Computed values

formula & symmetry & system & theory & remark & result \\
\hline
Na$_{3}$ZnF$_{6}$ & C2/m & - & PET-MAD-S 1.6 (machine-learned potential) & - & formation energy -2.58 eV per atom \\
half-Heusler ErPdBi & - & - & DFT (r2SCAN) & - & volume 24.7 Å³ per atom \\
TiTeSe$_{2}$S$_{2}$ & P$\bar{1}$ & +3.6% biaxial strain parallel to (100) & rVV10 & without LO-TO splitting & highest zone-center phonon frequency 284 cm⁻¹ \\
LaHf$_{2}$Ga$_{2}$ & I4/mmm & - & AM05 & - & volume 22.6 Å³ per atom \\